Cu₂Ba₂STeF₂ in P4mm, No. 99 by GGA-PBEsol -> atomic volume 20.4 Å3/atom
barium nickel oxide Ba₃Ni₂O₆ in I4/mmm, No. 139, (100) in-plane biaxial strain of -2.4% by HLE17 -> net magnetic moment μ 0.18 Bohr magnetons per atom